Computed values

intermetallic Hf4Fe3Cu (P4/mmm, No. 123) by r2SCAN+SOC -> spin part of the magnetisation 0.05 T
Ba3NF3 (P21/m, No. 11), N antisite on the F site (NF), site 2e at 0.01 0.25 0.11 by r2SCAN with HSE06 band edges (remark: further charges may be stable) -> E(2-/-) - E_VBM 0.89 eV
intermetallic Sr2Pd2Pt (C2/c, No. 15) by r²SCAN -> Pt-site V_zz -16.7 ×10²¹ V/m², platinum electric field gradient (EFG) asymmetry parameter 0.13
samarium chromate(V) (SmCrO4) (I4122, No. 98) by r2SCAN+U -> √⟨u_c²⟩ of Sm at 298 K 0.061 Å, rms vibrational amplitude of samarium in a direction perpendicular to c at 298 K 0.074 Å, √⟨u_c²⟩ of Cr at 298 K 0.058 Å, rms vibrational amplitude of chromium in a direction perpendicular to c at 298 K 0.073 Å, √⟨u_c²⟩ of O at 298 K 0.084 Å, rms vibrational amplitude of oxygen in a direction perpendicular to c at 298 K 0.105 Å
C14H11N3S2 (P-1, No. 2) by r2SCAN+rVV10 shifted to the HSE06 gap -> index of refraction at 589 nm 2.15
intermetallic Ba4MgZn (P4/mmm, No. 123) by r²SCAN -> mean Bader charge on barium atoms 0.70 e, mean Bader charge on magnesium atoms -1.27 e, mean Bader charge on zinc atoms -1.51 e
CuAl3P2Se2 (P-4m2) by r²SCAN -> NLO coefficient d_powder 3.36 pm/V, maximum second-order NLO coefficient d for co-polarized fundamental and SH waves 4.59 pm/V, nonlinear optical Miller delta δ_M 0.014 pm/V
Au2Y6Se3S (C2/m, No. 12), Au-197 Moessbauer spectrometry by r²SCAN -> QS(Au) -2.93 mm/s, Au-site V_zz -25.8 ×10²¹ V/m², gold electric field gradient (EFG) asymmetry parameter 0.66
SrMnCoP2 (strontium manganese cobalt phosphide) (I-4m2, No. 119) by r2SCAN+SOC -> anisotropy constant K 0.25 MJ/m³, magnetic anisotropy energy (MAE) 0.068 meV per magnetic atom, magnetic anisotropy field H_K 2.4 T, κ (magnetic hardness) 2.19, theoretical maximum energy product 13 kJ/m³
Ba2In (I4/mmm) by r²SCAN -> In NQCC (absolute value) 96.1 MHz, maximum indium nuclear quadrupole resonance (NQR) frequency 16.0 MHz
Y2MgIr (P4/mmm) by r²SCAN -> Ir-site V_zz -4.40 ×10²¹ V/m², iridium electric field gradient (EFG) asymmetry parameter 0.00, Ir NQCC (absolute value) 86.8 MHz, maximum iridium nuclear quadrupole resonance (NQR) frequency 43.4 MHz
intermetallic PdPtIn2 (P4/mmm, No. 123) by r²SCAN -> Pt-site V_zz 3.35 ×10²¹ V/m², platinum electric field gradient (EFG) asymmetry parameter 0.00
DyIr2B2 (dysprosium iridium boride) (Fddd, No. 70), Ir-193 Moessbauer spectrometry by r²SCAN -> QS(Ir) 3.85 mm/s, Ir-site V_zz 25.0 ×10²¹ V/m², iridium electric field gradient (EFG) asymmetry parameter 0.04
K3Cd2OsO6 (C2/m), 189Os Mössbauer spectrum by r²SCAN -> signed quadrupole coupling constant (QCC) of Os 3.02 mm/s, Os-site V_zz 4.25 ×10²¹ V/m², osmium electric field gradient (EFG) asymmetry parameter 0.26
intermetallic Ba4PtCuZn2 (Amm2, No. 38) by r2SCAN+rVV10 -> bulk resistivity times mean free path along the axis where the product is largest 66.3 ×10⁻¹⁶ Ω m²
Mn2CrGe (manganese chromium germanide) (Fm-3m, No. 225) by r²SCAN -> Curie–Weiss temperature -1810 K
Ba4MnAs4 (barium manganese arsenide) (P42/nmc, No. 137) by r2SCAN+SOC -> Mn orbital magnetic moment (spin quantization axis along c) 0.023 μ_B, As orbital magnetic moment (spin quantization axis along c) 0.018 μ_B, orbital contribution to the Mn magnetic moment with spins oriented along the a axis 0.015 μ_B, orbital contribution to the As magnetic moment with spins oriented along the a axis 0.010 μ_B
cesium thiocyanate (CsSCN) (Pnma, No. 62), electron carriers by HSE06+SOC -> maximum power factor per unit relaxation time (PF/τ) at 300 K 16 ×10¹⁰ W/(m K² s), maximum power factor per unit relaxation time (PF/τ) at 600 K 31 ×10¹⁰ W/(m K² s), maximum power factor per unit relaxation time (PF/τ) at 900 K 44 ×10¹⁰ W/(m K² s)
In2CuPSe2 (I-4m2, No. 119) by HSE06+SOC -> S (undoped, 600 K) -489 μV/K, S (undoped, 900 K) -319 μV/K
rhombohedral LaAlO3 (R-3c), N on O's site next to Sr on La's site by HSE (remark: N_O–Sr_La(+6) may not be converged) -> pair binding energy (> 0 is attractive) for N_O[4+] + Sr_La[2+] ⇌ (N_O–Sr_La)[6+] 1.28 eV
rubidium 2-thiobarbiturate (RbC4O2N2H3S) (C2/m, No. 12), at 300 K by r²SCAN -> coherence contribution to lattice thermal conductivity in percent 29
intermetallic Fe4Zn (Fmmm, No. 69) by r2SCAN+SOC -> anisotropy constant K 0.51 MJ/m³, magnetic anisotropy energy (MAE) 0.048 meV per magnetic atom, magnetic anisotropy field H_K 0.62 T, κ (magnetic hardness) 0.39, theoretical maximum energy product 708 kJ/m³
BaSrRu2Si2 (barium strontium ruthenium silicide) (P4mm, No. 99) by r2SCAN+rVV10 -> magnetization M 0.02 Bohr magnetons per atom
HfNb3O6 (hafnium niobium oxide) (R-3, No. 148), Cl-on-O substitution (ClO), site 18f at 0.02 0.2 0.67, in the growth that favours it most by r2SCAN with HSE06 band edges -> defect formation energy of the +1 charge state for E_F at the valence band edge 0.53 eV
NiAs-type lanthanum monoiodide by r2SCAN+rVV10 -> density of states at the Fermi energy 0.18 per eV per atom
AuCu3 contact on AlGaN2(0001) by r2SCAN with HSE06 band edges (remark: this method failed its lab check) -> electron barrier height 1.71 eV, hole barrier height 2.48 eV
Gd0.625Y0.375AlO3 (Pnma), random alloy by r²SCAN -> total spin moment per atom 0.00 Bohr magnetons per atom
BaSbO2Cl (Cmcm), K on Ba's site, in the growth that favours it most by r2SCAN with HSE06 band edges (remark: further charges may be stable) -> ΔH_f (E_F = E_VBM + E_g/2) 0.00 eV
Zn2InGaO5 (P63/mmc), electrons by HSE06+SOC -> Seebeck coefficient at 300 K and a carrier concentration of 1e+20 cm⁻³ -36 μV/K
intermetallic ThAu (Cmcm, No. 63) by r²SCAN -> abs(m_spin) on Th (SOC) 0.16 μ_B, net μ_spin (SOC) 0.44 μB per formula unit
Hf7ZrO16 (hafnium zirconium oxide) (P1, No. 1), N-on-O substitution (NO), site 1a at 0.68 0.43 0.3, in the growth that favours it most by r2SCAN with HSE06 band edges (remark: further charges may be stable) -> defect formation energy of the 0 charge state for E_F at the valence band edge 2.49 eV, defect formation energy of the -1 charge state for E_F at the valence band edge 4.08 eV
Si2ON2 (Cmc21), Cl on O's site, in the growth that favours it most by r2SCAN with HSE06 band edges (remark: further charges may be stable) -> defect formation energy of the +1 charge state for E_F at the valence band edge -1.20 eV